K2Na2Sm4Ta2O13 (C2/c, #15) by r2SCAN meta-GGA (remark: 4f levels left out) → computed minimum direct energy gap 4.63 eV, computed band gap with SOC 4.63 eV, computed minimum vertical band gap in the presence of SOC 4.63 eV